First-principles data

r2SCAN+rVV10 run on Ru(10-10) (clean surface), reaction Ru(EtCp)2 → C14H17Ru* + H* (by C-H scission; Ru(EtCp)2 = bis(ethylcyclopentadienyl)ruthenium), simulation cell cross-section 0.92 nm² (remark: crowded by its periodic images; its electronic state is in doubt; r2SCAN+rVV10's magnetism here may be an artefact) finished: C–H separation at the saddle point for the bond that breaks = 1.52 angstrom, lower bound on the magnitude of the imaginary vibrational frequency at the transition state = 907 cm^-1, zero-point correction to the activation energy measured from the separated reactants = -0.38 eV
r2SCAN+rVV10 run on Cu(111) (clean surface), reaction Mn(EtCp)2 → C14H17Mn* + H* (by C-H scission; Mn(EtCp)2 = bis(ethylcyclopentadienyl)manganese), simulation cell cross-section 0.88 nm² (remark: crowded by its periodic images) finished: C–H separation at the saddle point for the bond that breaks = 1.63 angstrom, lower bound on the magnitude of the imaginary vibrational frequency at the transition state = 386 cm^-1